Computed values

We ran DFT-LDA on Mn6S4SeTe in Cm, monoclinic (remark: not the ground state) and found that its DOS within ~0.4 eV of EF is 0.568 states/eV per atom, its spin polarization near the Fermi level is -47.48 % and its largest single-site spin moment (m_max) is 4.648 μB.
We ran BEEF-vdW on In2Ga4PSb5 in P3m1, trigonal and found that its formation energy is -0.10 eV per atom.
We ran r2SCAN+rVV10 on TiMoSe4 in Cmm2 and found that its calculated density is 5.907 g/cc, its nearest-neighbor distance averaged over all atoms is 2.535 Å, its unit-cell parameter a is 3.379 Å, its unit cell dimension b is 12.95 Å, its c-axis lattice parameter is 5.904 Å and its avg. NN distance at the Ti site (6 neighbors) is 2.561 Å.
When Gd2Au2In in P4/mbm is calculated with GGA-PBEsol, the formation energy is -0.83 eV per atom.